monoclinic PdSnY2 (space group P21/m, No. 11) by r²SCAN → colour CIELAB (L*) 77, colour CIELAB (a*) -1, colour CIELAB (b*) 13, colour CIELAB (C*) 13
monoclinic S4Se3Y8 (space group C2/m, No. 12) by r²SCAN → resistivity times mean free path along worst axis 36.9 ×10⁻¹⁶ Ω m²
monoclinic Ag2BaS2Se2Sn (space group C2, No. 5) by r²SCAN+rVV10 → formation energy -0.89 eV per atom
RaEuF5 (space group C2/c) by r²SCAN → sizes of spin moments (with spin-orbit coupling, Eu) 5.87 μB